Simulation summary

crystal, space group, functional, ΔEf [eV per atom]
Fe2Mn, I4/mmm, MACE-MPA-0 (machine-learned potential), 0.08